Calculated properties

Task: estimate the r2SCAN result for the (001) facet of CoSc₂GeSi in C2/m.
Answer: γ_surf 1.28 J/m²

Task: estimate the r2SCAN+rVV10 result for the (112̄) facet of Ag₃Sb₄Te₈ in C2/m.
Answer: γ_surf 0.41 J/m²

Q: What does r2SCAN give for the (110) facet of V₂TiB₄ in Immm?
A: The γ_surf is 3.43 J/m².

Q: What does r2SCAN give for the (401̄) facet of Ir₄La₈Ca in C2/m?
A: The γ_surf is 0.69 J/m².